Calculated properties

orthorhombic Ga4NAs3 in Pmm2
functional: GGA-PBEsol
remark: without LO-TO splitting
highest-frequency Γ mode without LO–TO splitting: 533 cm⁻¹

VZn3Cu2 in P4/mmm
functional: HISS+SOC
V/N: 13.1 Å^3/atom